formula  system  theory  remark  NQCC C_Q for ¹⁷O [MHz]
underdense amorphous InGaZnO4 of density 5.24 g/cm³  O atom (bonded to 1 In, 1 Ga and 1 Zn at 1.82 to 2.11 Å), defect-free, melt-quenched sample 8  HSE06 on r2SCAN geometries  such values missed their lab check; a learned potential made the glass  4.57